Calculations on a Ga self-interstitial in IGZO (space group P2/m, #10) (with its cations ordered, net spin 1 μB at charge +2 and 0 μB at charge +1, in a metastable form at charge +1) with HISS (remark: one charge is never the lowest (negative U); the same atoms are lower as another defect; this method missed its lab check) yield a (2+/1+) thermodynamic transition level above the valence band edge of 3.37 eV and a (2+/1+) thermodynamic transition level below the conduction band edge of 0.68 eV.

With DFT-r2SCAN, we obtain for a Fe interstitial in β-silicon nitride (net spin 4 μB at charge +2 and 3 μB at charge +1) (remark: this method missed its lab check) a (2+/1+) thermodynamic transition level above the valence band edge of 0.65 eV and a (2+/1+) thermodynamic transition level below the conduction band edge of 4.34 eV.

Calculations on a substitutional C atom paired with a H interstitial in silicon (in its lowest form at each charge) with DFT-r2SCAN (remark: one charge would lose its carrier to a band) yield a (1+/0) thermodynamic transition level above the valence band edge of -0.02 eV, a pressure coefficient of the (+1/0) charge transition level with respect to the valence band edge of -3 meV/GPa and a ∂(E_CBM − ε(+1/0))/∂P of -15 meV/GPa.

Calculations on an Hf atom at an interstitial site inside a suspended 1T-HfS2 monolayer with DFT-HSE06 (remark: the same atoms are lower as another defect; such values missed their lab check) yield a (1+/0) thermodynamic transition level above the valence band edge of 1.84 eV, a donor ionization energy (1+/0) of 0.35 eV and an ε(+1/0) vs. vacuum of -5.22 eV.